{"formula": "TiN(100) (clean surface)", "case": "reaction Ru(cymene)(chd) → Ru(chd)* + cymene* (Ru(cymene)(chd) = (1,3-cyclohexadiene)(p-cymene)ruthenium) at a full inhibitor layer of acetylacetone (enol) (bound by Hacac → C5H7O2* + ½ H2; 3.4 per nm²), less one molecule per cell,, lateral cell area 1.78 nm², under 10 Pa of gas", "xc": "transition-state theory on r²SCAN+rVV10", "remark": "not checked against measurements; from a constrained structure, not a true saddle; its electronic state is in doubt; with estimated vibrations", "log10 of the first-order pre-exponential factor for reaction of the adsorbed species in s⁻¹ at 250 °C": 12.6, "common logarithm of the forward reaction rate coefficient (per second, from the adsorbed state) at 250 °C": -35.7}
{"formula": "methyl-functionalized amorphous SiO₂ (model of SiOCH) with 2.8 Si-CH₃/nm² and 1.4 OH/nm²", "case": "reaction O-[C3H9Si]* + Co(iPr-amd)2 → O-Co(iPr-amd)* + [C3H9Si]iPr-amd (Co(iPr-amd)2 = bis(N,N'-diisopropylacetamidinato)cobalt) at a full inhibitor layer of (dimethylamino)trimethylsilane (bound by SiMe3(NMe2) + H* → SiC3H9* + C2H7N; 0.7 per nm²), lateral cell area 1.45 nm², under 10 Pa of gas", "xc": "transition-state theory on r²SCAN+rVV10", "remark": "not checked against measurements; one patch of a glass that a learned potential made; the slab may have a lower form; with estimated vibrations", "log10 of the first-order pre-exponential factor for reaction of the adsorbed species in s⁻¹ at 250 °C": 11.5, "common logarithm of the forward reaction rate coefficient (per second, from the adsorbed state) at 250 °C": -10.2}